[HSE06 hybrid DFT] Re3Pd5 (space group P2/m, #10), lattice fixed to that of Mn3Pd5: calculated band-gap energy = 0.00 eV
[rev-vdW-DF2] Ge2Sn2TeSSe2 (space group Cm): calculated band-gap energy = 0.44 eV
[DFT (PBEsol)] LaNiSnSi (space group Cmcm, #63), +3.6% [100]/[010] shear strain: calculated band-gap energy = 0.00 eV
[DFT-LDA] BaSrHf2O6 (space group P4/mmm): calculated band-gap energy = 3.52 eV
[HSE06 hybrid DFT] HfPdAgAl (space group F-43m, #216): calculated band-gap energy = 0.00 eV
[HSE06 hybrid DFT] Al5N2P2Bi (space group I-4m2, #119): calculated band-gap energy = 0.00 eV
[DD-r2SCANH] LiTiCoSn (space group F-43m, #216), lattice fixed to that of LiTiRhSn: calculated band-gap energy = 1.22 eV
[HSE06 hybrid DFT] Nb3Mo13 (space group Amm2), -0.8% biaxial strain in the (001) plane: calculated band-gap energy = 0.00 eV
[HISS] AuAl (space group P21/m, #11), +1.5% [001] uniaxial strain: calculated band-gap energy = 0.00 eV; vs expt.: unstrained AuAl (monoclinic B31, P21/m): band gap = 0 eV (metallic, no gap)
[MS-B86bl] PbHgSe2 (space group P4/mmm, #123): calculated band-gap energy = 0.00 eV
[r2SCAN0] Cd2MgS3 (space group Cc, #9): calculated band-gap energy = 3.88 eV
[CAM-B3LYP] Hg3ZrSe2Br6 (space group P21/c, #14): calculated band-gap energy = 5.78 eV
[DFT (PBEsol)] HfTa4N4 (space group I4/m, #87): calculated band-gap energy = 0.00 eV
[DD-RSH-CAM] wolframite indium tantalate, +1% isotropic strain within the (010) plane: calculated band-gap energy = 6.17 eV
[r2SCAN+rVV10] magnesium indium sulfide (MgIn2S4) (space group P63mc, #186): calculated band-gap energy = 0.86 eV
[AM05] Nb2Pd3Pt3 (space group Pmmm, #47): calculated band-gap energy = 0.00 eV